Computed values

Formula & Space group & Case & Method & Remark & Result \\
\hline
Ag7Al & P-1 & - & DFT-r2SCAN & - & formation energy -0.02 eV per atom \\
C49 zirconium disilicide & - & - & DFT-r2SCAN & - & longest distance from Si to its first shell of neighbours 2.981 Å \\
Mn$_{8}$Co$_{10}$NiPd & I4/mmm & (001) plane strained biaxially by -2.4% & DFT-r2SCAN & - & density of states within about 0.4 eV of the Fermi level 0.839 states/eV per atom; spin polarisation near the Fermi level 31.43 %; largest spin moment on one atom 2.982 μB \\
Pt$_{7}$Al & Fm$\bar{3}$m & keeping the Hg$_{7}$Al lattice & r²SCAN+SOC & - & density of states within about 0.2 eV of the Fermi level 1.584 states/eV per atom \\
AuSb & P2$_{1}$/m & - & DFT-PBEsol & - & mean distance from the Sb site to its 7 nearest neighbours 2.986 Å \\
Sc$_{3}$RuCoAl$_{3}$Ga & Pm & Pm configuration, 33% heteroatomic pairs & DFT-r2SCAN & - & volume 16.7 Å³ per atom \\
YSc$_{2}$Ga$_{2}$N$_{5}$ & I4/mmm & - & DFT (LDA) & doubtful: it includes the strain energy of another functional's geometry & formation energy -1.55 eV per atom \\
Co$_{3}$Sn$_{2}$Sb & P4/mmm & - & rSCAN & - & spin polarisation near the Fermi level 22.53 %; largest spin moment on one atom 1.294 μB \\